First-principles data

At the DFT (r2SCAN) level, BaOsTeO$_6$ in P312 shows an n-type DOS effective mass of 2.7 m0, an effective density of states for electrons at T = 300 K of 1.1e+20 cm^-3, a gap to the next-higher conduction band in the same spin channel of 0.46 eV, an effective mass of holes of 0.82 m0, a valence-band density-of-states effective mass of 2.3 m0 and an effective valence band density of states (300 K) of 8.8e+19 cm^-3.
According to DFT (r2SCAN), Ta2NbSe4 in C2/m has a ΔE$_f$ of -0.86 eV atom⁻¹.
According to DFT (r2SCAN), SrMgIr$_2$Si in P4/nmm has a strontium 4d density of states at the Fermi energy per eV per strontium atom of 0.16, an iridium 5d density of states at the Fermi energy per eV per iridium atom of 0.20 and a silicon 3p density of states at the Fermi energy per eV per silicon atom of 0.18.
At the DFT (r2SCAN) level, RaLaZnAmO5 in Fmmm shows a ΔE$_f$ of -2.86 eV atom⁻¹.
According to DFT (r2SCAN), dicalcium germanate in Fddd has a m$_e$* along b of 0.41 m0, a m$_e$*[100] of 0.44 m0 and a m$_e$* along c of 0.49 m0.
According to DFT (r2SCAN), SrAu$_3$ in Pmmm has an avg. Bader charge (Sr) of 1.48 e and an avg. Bader charge (Au) of -0.49 e.
According to DFT (r2SCAN), LaAuAl4Ge2 in R-3m has an average interband contribution to Im(ε) in the 800–2500 nm range of 15.
At the DFT (r2SCAN) level, La$_5$Ge$_3$C in P6$_3$/mcm shows a lanthanum 5d density of states at the Fermi energy per eV per lanthanum atom of 0.68, a lanthanum 4f density of states at the Fermi energy per eV per lanthanum atom of 0.12, a germanium 4s density of states at the Fermi energy per eV per germanium atom of 0.010, a germanium 4p density of states at the Fermi energy per eV per germanium atom of 1.13 and a carbon 2p density of states at the Fermi energy per eV per carbon atom of 0.85.
At the DFT (r2SCAN) level, Am$_2$Ta$_2$O$_7$ in Fd$\bar{3}$m shows a real part of the relative permittivity at 633 nm of 2.7 and an imaginary part of the dielectric constant at a wavelength of 633 nm of 1.0.
According to DFT (r2SCAN), La$_8$IrZn$_2$ in C2/m has a spectral width of the hyperbolic regime of 0.00 eV and an average interband contribution to Im(ε) in the 800–2500 nm range of 52.
According to r²SCAN shifted to the HSE06 gap, Hf$_3$GeO$_8$ in P$\bar{4}$3m has a photon energy hν at the 10 per micron onset of direct absorption of 7.18 eV, a direct absorption coefficient at 589 nm of 0.00 per μm and a photovoltaic efficiency limit of a 0.5 μm film from direct optical transitions of 0.0 %.
At the DFT (r2SCAN) level, CaAg8Zn4 in I4/mmm shows an interband part of Im ε(ω) at a photon energy of 3 eV of 3.5 and an interband part of Im ε(ω) at a photon energy of 5 eV of 4.4.